Formula, Space group, Case, Method, Relative energy of the chalcopyrite polymorph in the random-phase approximation [meV per atom], abs(ΔE_RPA) vs. the chalcopyrite phase [meV per atom]
HgAuTe2, "P21/c, monoclinic", -, the RPA on a second structure type (on r²SCAN's orbitals), 83, 83
HgGeTe2, R-3m, type: chalcopyrite, the RPA on a second structure type (on r²SCAN's orbitals), 155, 155